Computed values

RuCp2 adsorbed on Ru(0001); rev-vdW-DF2; zero-point energy change on adsorption (ΔZPE): -0.05 eV; net charge of the adsorbed species by Bader analysis: 0.06 e; Δφ on adsorption at 1.59 nm² per adsorbate: -1.31 eV; highest-frequency harmonic mode of the adsorbate: 3156 cm⁻¹
cyclo[C(CH2)CHCHCHCH] adsorbed on Al/Sc-terminated Al3Sc(111); rev-vdW-DF2; zero-point energy change on adsorption (ΔZPE): 0.03 eV; net charge of the adsorbed species by Bader analysis: -1.20 e; Δφ on adsorption at 1.16 nm² per adsorbate: -0.30 eV; highest-frequency harmonic mode of the adsorbate: 3131 cm⁻¹
RhCl(CO)2_ads on rhodium (211); rev-vdW-DF2 (remark: some starts fell apart, so it may be short-lived); zero-point energy change on adsorption (ΔZPE): -0.04 eV; net charge of the adsorbed species by Bader analysis: -0.57 e; Δφ on adsorption at 1.07 nm² per adsorbate: 0.53 eV; highest-frequency harmonic mode of the adsorbate: 1831 cm⁻¹